formula, symmetry, system, method, remark, solution energy (against bulk Sc and bulk Al) [eV]
ruthenium monoaluminide (RuAl), Pm-3m, scandium on the aluminum site, PBEsol on r2SCAN geometries, not checked against measurements, 0.32